{"formula": "amorphous SiO2 surface with an F coverage of 4.1 nm⁻²", "case": "etch step (*O)SiF3 + Cl2(g) → *OCl + SiClF3(g) (Cl2 breaking the last Si-O back bond; once the site has reacted with 1 HF), initial Si site coordination: 3 F at 1.56/1.56/1.57 Å + 1 O at 1.60 Å, A_cell = 1.45 nm²", "xc": "r2SCAN+rVV10", "remark": "this method missed its lab check on barriers; a lower path may exist; one patch of a glass that a learned potential made; one site of one small amorphous model; the surface is metastable, as it has a lower form", "activation barrier (from the adsorbed state) [eV]": 3.09, "transition-state energy (relative to the separated reactants) [eV]": 2.85, "reverse barrier (from the adsorbed products) [eV]": 1.80, "overall barrier (largest rise from any state to a later one, desorption included) [eV]": 3.09}